Calculated properties

Crystal; Symmetry; System; Theory; Remark; Result
LuFe₂; P6₃/mmc; -; DFT (r2SCAN); -; "modulus of rigidity 29.3 GPa; A^U 0.08"
Ti₂Co₇; Fmmm; -; r2SCAN with spin–orbit coupling; -; "orbital moment per Ti atom (M ∥ c) -0.027 μB; orbital magnetic moment of titanium with spins along the a axis -0.029 μB"
Hf4IrCu3; Pmmm; -; DFT (r2SCAN); -; "electric field gradient V_zz at Ir 12.1 ×10²¹ V/m²; quadrupole asymmetry parameter for iridium 0.15; Ir quadrupolar coupling magnitude 239 MHz; Ir NQR frequency ν_NQR (highest line) 120 MHz"
InGa3O6; Cm; Cl on O's site, site 2a at 0.31 0 0.41, in the growth that favours it most; r2SCAN with HSE06 band edges; "further charges may be stable; The perfect crystal gains by a distortion that a defect or a carrier set off in another calculation, so it is probably unstable at 0 K, and these numbers are for the undistorted form"; defect formation enthalpy with the Fermi energy at midgap 0.45 eV
ScOCl; Pmmn; Zr at the Sc position; r2SCAN+rVV10 with HSE06 band edges; -; E_c − ε(-/2-) 0.26 eV
Pm-3m CsPbF3(100) on I4/mmm Ca4Sb2O(001); -; -; r2SCAN+rVV10 with HSE06 band edges; this method missed its lab check; CBO (CsPbF₃ relative to Ca₄Sb₂O) -1.44 eV
Ba₂NiPt; R3m; -; r2SCAN with spin–orbit coupling; -; "magnetocrystalline anisotropy K -0.056 MJ/m³; E_MAE -0.048 meV per magnetic atom"
marcasite FeTe2; Pnnm; on the r2SCAN structure; G0W0@r2SCAN, plus r2SCAN's shift by spin-orbit coupling; -; calculated minimum vertical gap between the valence and conduction bands 1.16 eV
jeppeite (K₂Ti₆O₁₃); -; -; r2SCAN0; -; E_f -3.25 eV/atom
Li₂SrSiO₄; P3₁21; valence-band holes; r2SCAN with spin–orbit coupling; The holes are so heavy that they may hop rather than move in bands, which the calculation assumes; "peak thermoelectric power factor per relaxation time at 300 K 8.9 ×10¹⁰ W/(m K² s); peak thermoelectric power factor per relaxation time at 600 K 13 ×10¹⁰ W/(m K² s); peak thermoelectric power factor per relaxation time at 900 K 13 ×10¹⁰ W/(m K² s)"
Ga2O3; Pbcn; Cl on O's site, site 8d at 0.15 0.39 0.4, in the growth that favours it most; r2SCAN with HSE06 band edges; further charges may be stable; formation energy at the VBM for charge state +1 -0.46 eV
SrIr3Si7; R-3c; -; DFT (r2SCAN); -; "Ir quadrupolar coupling magnitude 118 MHz; Ir NQR frequency ν_NQR (highest line) 65.9 MHz"
Mg3AuAl3Si2; P-62m; -; DFT (r2SCAN); -; "electric field gradient V_zz at Au -2.32 ×10²¹ V/m²; quadrupole asymmetry parameter for gold 0.00"
CaLa3N4; Pm-3m; -; DFT (r2SCAN); -; "T_C 100 K; magnon energy bandwidth 729 meV; spin-wave stiffness 1440 meV Å²; A_exch 3.8 pJ/m"
AgScSeS; R3m; -; HSE06 with spin–orbit coupling; -; thermoelectric power of the undoped crystal at 900 K 31 μV/K
Sr₆PtAg₂; P2₁/c; -; DFT (r2SCAN); -; "electric field gradient V_zz at Pt -3.43 ×10²¹ V/m²; quadrupole asymmetry parameter for platinum 0.80"
Cu₃Mg₂SbO₆; R3̄c; -; GW (G0W0@r2SCAN); -; calculated band gap E_g 2.63 eV
Pu₂N₂Se; P6₃/mmc; -; DFT (r2SCAN); -; E_f -1.70 eV/atom
BaIrSi2; R-3m; -; DFT (r2SCAN); -; "Ir quadrupolar coupling magnitude 493 MHz; Ir NQR frequency ν_NQR (highest line) 247 MHz"
CeAgBr4; P2/m; -; r2SCAN+rVV10; -; E_hull 70 meV atom⁻¹
hexagonal BaTiO3; P63/mmc; interstitial Ba, in the growth that favours it most; r2SCAN with HSE06 band edges; The perfect crystal gains by a distortion that a defect or a carrier set off in another calculation, so it is probably unstable at 0 K, and these numbers are for the undistorted form; defect formation enthalpy with the Fermi energy at midgap 3.89 eV
RbNa₂AuO₂; Pnnm; 197Au Mössbauer resonance; DFT (r2SCAN); -; "Au quadrupole splitting -5.94 mm/s; electric field gradient V_zz at Au -56.0 ×10²¹ V/m²; quadrupole asymmetry parameter for gold 0.00"
orthorhombic Bi₂GeO₅ (110)/orthorhombic BiInO₃ (100) heterointerface; -; -; r2SCAN+rVV10 with HSE06 band edges; this method missed its lab check; CBO (Bi₂GeO₅ relative to BiInO₃) -0.71 eV
LaCoIrP2; I-4m2; -; DFT (r2SCAN); -; quadrupole asymmetry parameter for lanthanum 0.09